Simulation summary

Ti₃Ge(001) surface (Cmcm, #63), 9.1 Å slab by r²SCAN+SOC (remark: doubtful: it includes the strain energy of another functional's geometry) → γ_surf 2.02 J/m^2
La2Pt2Au (P4/mbm), (101) surface, 12.1 Å film by vdW-DF2 (remark: doubtful: it includes the strain energy of another functional's geometry) → γ_surf 0.96 J/m^2
Nb₂CoSi₂(010) surface (C2/m, #12), 7.3 Å slab by MACE-MPA-0 (machine-learned potential) → γ_surf 2.49 J/m^2
Rb2CdZn2O4 (C2/m), (110) surface, 6.5 Å film by r²SCAN+D4 (remark: doubtful: the reference from which the result counts may be unsound) → γ_surf 0.65 J/m^2
AgGaSTe(010) surface (Cc, #9), 4.2 Å slab by DFT (LDA) (remark: doubtful: it includes the strain energy of another functional's geometry) → γ_surf 0.39 J/m^2
Ru (R-3m), (11-20) surface, 5.4 Å film by DFT (PBEsol) → γ_surf 3.61 J/m^2
CsRbBr₂F₂(100) surface (I4mm, #107), 10.4 Å slab by optB88-vdW (remark: doubtful: it includes the strain energy of another functional's geometry) → γ_surf 0.41 J/m^2
Sc5Ir4In (P4/mmm), (110) surface, 4.4 Å film by PET-OMat-S (machine-learned potential) → γ_surf 1.38 J/m^2
Y3RhPd2InSn2 (Amm2), (110) surface, 7.1 Å film by SOGGA (remark: doubtful: it includes the strain energy of another functional's geometry) → γ_surf 1.54 J/m^2
LiCl₂(100) surface (P1̄, #2), 10.5 Å slab by DFT (r2SCAN) → γ_surf 0.15 J/m^2
Sn₃Te(110) surface (P4/mmm, #123), 9.2 Å slab by hybrid DFT (HSE06) (remark: doubtful: it includes the strain energy of another functional's geometry) → γ_surf 0.32 J/m^2
Sc₆ZnBi₂(101̄0) surface (P6̄2m, #189), 6.7 Å slab by DFT (LDA) (remark: doubtful: it includes the strain energy of another functional's geometry) → γ_surf 1.16 J/m^2
Rh2NiZn3 (P-3m1), (10-10) surface, 10.8 Å film by DFT (r2SCAN) → γ_surf 2.11 J/m^2
MgY2Sc (P4mm), (110) surface, 14.9 Å film by PET-OMat-S (machine-learned potential) → γ_surf 0.85 J/m^2
CaZr₄Zn₅(110) surface (P4/mmm, #123), 7.1 Å slab by vdW-DF-C09 (remark: doubtful: it includes the strain energy of another functional's geometry) → γ_surf 1.89 J/m^2
KVSe₂(112̄0) surface (P6₃/mmc, #194), 6.9 Å slab by MACE-MPA-0+D3(BJ) (machine-learned potential) (remark: doubtful: the cells may differ in a second way, such as a distortion that only some of them made, so their differences needn't come from the stated change) → γ_surf 0.59 J/m^2
monoclinic lanthanum tantalate(001) surface, 11.5 Å slab by MACE-MPA-0 (machine-learned potential) → γ_surf 0.91 J/m^2
Cd₄AsSe₂I(100) surface (I4̄2m, #121), 15.6 Å slab by hybrid DFT (HSE06) → γ_surf 0.35 J/m^2
Ta3W2Mo3 (Immm), (010) surface, 11.2 Å film by hybrid DFT (HSE06) (remark: doubtful: it includes the strain energy of another functional's geometry) → γ_surf 3.25 J/m^2
ordered CdSe₀.₅Te₀.₅(100) surface (Pmn2₁, #31), 4.5 Å slab by DFT (PBEsol) → γ_surf 0.25 J/m^2
TiMoTaC₃(010) surface (C2/m, #12), 9.3 Å slab by DFT (r2SCAN) → γ_surf 3.45 J/m^2
Zr₄NiCu(100) surface (I422, #97), 6.5 Å slab by DFT (LDA) (remark: doubtful: it includes the strain energy of another functional's geometry) → γ_surf 2.06 J/m^2
CuTa2O6 (Imm2), (100) surface, 5.7 Å film by SevenNet-l3i5+D3(BJ) (machine-learned potential) → γ_surf 0.83 J/m^2
Ca₅Ag₄Zn(101) surface (P4/mmm, #123), 3.6 Å slab by HSEsol (remark: doubtful: it includes the strain energy of another functional's geometry) → γ_surf 0.80 J/m^2
LaNiAu₂(010) surface (Cmcm, #63), 14.6 Å slab by vdW-DF3-opt2 (remark: doubtful: it includes the strain energy of another functional's geometry) → γ_surf 1.26 J/m^2
KLiZnTe2 (I-4m2), (100) surface, 13.0 Å film by DFT (r2SCAN) → γ_surf 0.39 J/m^2
L21 YCu₂In(110) surface, 9.2 Å slab by DFT (r2SCAN) (remark: doubtful: the cells may differ in a second way, such as a distortion that only some of them made, so their differences needn't come from the stated change) → γ_surf 1.29 J/m^2
RuRh₃(101̄0) surface (P6₃/mmc, #194), 9.3 Å slab by SG4 → γ_surf 2.75 J/m^2
CuZnAs (P-3m1), (0001) surface, 7.2 Å film by DFT (PBEsol) → γ_surf 0.46 J/m^2
La₂Au₂Ga(100) surface (P4/mbm, #127), 11.8 Å slab by DFT (r2SCAN) → γ_surf 1.06 J/m^2
YCuPb(101̄0) surface (P6₃mc, #186), 3.9 Å slab by DFT (PBEsol) → γ_surf 1.29 J/m^2
Ba₂GaSn₆(110) surface (Fm3̄m, #225), 7.2 Å slab by optB88-vdW (remark: doubtful: it includes the strain energy of another functional's geometry) → γ_surf 0.47 J/m^2